Computed values

Sc4Ge3 (I-43d) by r2SCAN -> formation energy -0.93 eV/atom
O6PdTi2 (P42/mnm) by r²SCAN+U -> formation energy -2.36 eV/atom
GeSe2Sr2Te2 (P21/m) by r²SCAN+rVV10 -> formation energy -1.34 eV/atom
Al2SiTe (C2/m) by r2SCAN -> formation energy -0.20 eV/atom
BiClF3K (Pbca) by r2SCAN -> formation energy -2.47 eV/atom
Cu2HgSSe3Si (Cm) by HSE06 -> formation energy -0.45 eV/atom
HgLaMg11 (C2/m) by BEEF-vdW -> formation energy -0.08 eV/atom
Ga8LiMg3 (P3m1) by r2SCAN -> formation energy -0.08 eV/atom
Mo4Nb2W3 (P-3m1) by r2SCAN -> formation energy -0.10 eV/atom
B4CrMn2 (Immm) by r2SCAN -> formation energy -0.42 eV/atom
Al2GeMgN4 (I-42m) by r2SCAN -> formation energy -1.15 eV/atom
ordered In0.25Ga0.75Se (P63mc) by r²SCAN+rVV10 -> formation energy -0.65 eV/atom
LiMg7 (P-6m2) by r2SCAN -> formation energy -0.02 eV/atom
BaO15Sr4Ti5 (P4/mmm) by HSE06 -> formation energy -3.26 eV/atom
Nb5Se2S2 (C2/m) by r2SCAN -> formation energy -0.92 eV/atom
pyrochlore lutetium stannate by r²SCAN+rVV10 -> formation energy -2.87 eV/atom